compound & case & method & remark & result \\
\hline
a-InGaZnO4 obtained at a quenching rate of 3 K ps⁻¹ & In atom (neighbours O at 2.05, 2.07, 2.08, 2.20 and 2.29 Å; nearest metal Zn at 3.15 Å; 2.67 Å from the defect) at interstitial H (charge +1; as a hydroxyl; nearest metals In at 2.5 Å, In at 2.7 Å, In at 2.7 Å, Zn at 2.7 Å and Ga at 2.7 Å) & r²SCAN ΔSCF & not checked against measurements; a learned potential made the glass; without the cell's charged background, about 0.2 eV higher per unit of positive charge & In 3d core-level shift (CLS) from the mean In binding energy in the pristine film 0.43 eV \\
a-In–Ga–Zn–O with cation ratio In:Ga:Zn = 3:2:1 & O atom (bonded to 2 In and 1 Ga; to 2 In and 2 Ga without the defect; 2.95 Å from the defect) at an O vacancy (charge +2; the missing O was bonded to 2 In and 1 Ga; nearest metals In at 2.0 Å, In at 2.4 Å, Ga at 2.6 Å, Ga at 3.0 Å and Ga at 3.4 Å) & HSE06 on r²SCAN geometries & such values missed their lab check; a learned potential made the glass & ¹⁷O C_Q 4.40 MHz \\
rearrangement of adsorbed Ta(NH3)I3 to adsorbed Ta(NH2)(HI)I2 on the N-terminated (10-11) surface of ε-TaN & - & rev-vdW-DF2 & this method puts whole depositions too far uphill & ΔEr (each adsorbed species calculated separately) 1.41 eV \\
O vacancy decorated with NH near the interface of amorphous HfO2 on amorphous In2O3 & a-In2O3 side of interface 1, d = 6.5 Å & HSE06 & one site in one model; the passivant doesn't stay bonded at the defect; this method missed its lab check & isotropic part of the 14N hyperfine tensor at the atom with the largest spin, charge state +1 28.2 MHz \\